{"formula": "corundum (Al₂O₃)", "case": "nearest-neighbor C_O–Cl_O pair, charge 0, spin 1/2, about C1 symmetry, nucleus: Al with 3 O at 1.76 to 1.87 Å, 1 C at 1.97 Å and 1 Cl at 2.19 Å, 1.97 Å from the atom with the most spin", "xc": "DD-PBE0 on HSE06 geometries", "quadrupole coupling eQVzz/h of ²⁷Al [MHz]": 11.6, "net spin on the atom (in its Voronoi cell) [electrons]": 0.023}
{"formula": "w-AlN", "case": "nearest-neighbor Ge_Al–Ti_Al pair, charge -1, spin 1/2, about Cs symmetry, nucleus: Al with 4 N at 1.83 to 1.91 Å, 3.29 Å from the atom with the most spin, mean of 2 alike", "xc": "HSE06", "quadrupole coupling eQVzz/h of ²⁷Al [MHz]": -5.75, "field-gradient asymmetry η": 0.35, "net spin on the atom (in its Voronoi cell) [electrons]": 0.003, "net s spin on the atom (in its PAW sphere) [electrons]": 0.001, "net p spin on the atom (in its PAW sphere) [electrons]": 0.001}
{"formula": "c-In₂O₃", "case": "nearest-neighbor Al_In–N_O pair, charge +2, spin 1/2, on the In site with 6 O at a mean 2.19 Å, about C1 symmetry, nucleus: Al with 4 O at 1.85 to 1.96 Å and 1 N at 1.91 Å, part of the defect, 1.91 Å from the atom with the most spin", "xc": "r²SCAN on HSE06 geometries", "quadrupole coupling eQVzz/h of ²⁷Al [MHz]": -5.10, "net spin on the atom (in its Voronoi cell) [electrons]": 0.000}
{"formula": "HfZrO₄", "sg": "Pc", "case": "nearest-neighbor Al_Zr–F_O pair, polar orthorhombic phase, Hf and Zr in alternate (001) planes, charge -1, spin 1/2, on the O site with 1 Hf and 2 Zr at a mean 2.11 Å, about C1 symmetry, nucleus: Al with 5 O at 1.90 to 1.98 Å and 1 F at 1.93 Å, part of the defect, 3.95 Å from the atom with the most spin", "xc": "HSE06", "quadrupole coupling eQVzz/h of ²⁷Al [MHz]": 4.40, "field-gradient asymmetry η": 0.62, "net spin on the atom (in its Voronoi cell) [electrons]": 0.000}